Task: estimate the r2SCAN result for TaLiO3 (space group No. 161) (structure type LiNbO3, tensile axis ∥ [10-11], other σ_ij = 0).
Answer: transverse strain perpendicular to the loading direction and to [-12-10] at 12.5% tensile strain -0.6 %

Q: What does r2SCAN give for an ordered alloy formed by replacing 1 out of every 4 Al atoms with Ga in AlN (space group No. 186) (hexagonal wurtzite, P3m1-symmetric Al3GaN4 cell with no net charge, containing pure Ga (0001) atomic layers, stretched along [0001], free of lateral and shear stress)?
A: The transverse strain perpendicular to the loading direction and to [2-1-10] at 1% tensile strain is -0.2 %, the transverse strain perpendicular to the loading direction and to [2-1-10] at 2.5% tensile strain is -0.4 %, the transverse strain perpendicular to the loading direction and to [2-1-10] at 5% tensile strain is -0.8 %, the transverse strain perpendicular to the loading direction and to [2-1-10] at 7.5% tensile strain is -1.0 %, the transverse strain perpendicular to the loading direction and to [2-1-10] at 10% tensile strain is -1.2 % and the transverse strain perpendicular to the loading direction and to [2-1-10] at 12.5% tensile strain is -1.3 %.

Q: What does r2SCAN give for SiC (space group No. 186) (4H, tensile loading ∥ [2-1-10], uniaxial stress state)?
A: The ε_trans along [0001] at ε_axial = +30% is -3.0 %, the ε_trans along [0001] at ε_axial = +32.5% is -3.4 %, the ε_trans along [0001] at ε_axial = +35% is -3.8 % and the ε_trans along [0001] at ε_axial = +37.5% is -4.2 %.

Task: estimate the r2SCAN result for GaAs (space group F-43m) (under a constant hydrostatic pressure of 4 GPa, in tension along [111], other stresses relaxed, stress and strain counted from the hydrostatic state).
Answer: transverse strain perpendicular to the loading direction and to [1-10] at 15% tensile strain -2.0 %, transverse strain perpendicular to the loading direction and to [1-10] at 17.5% tensile strain -2.0 %, transverse strain perpendicular to the loading direction and to [1-10] at 20% tensile strain -2.0 % and transverse strain perpendicular to the loading direction and to [1-10] at 22.5% tensile strain -1.9 %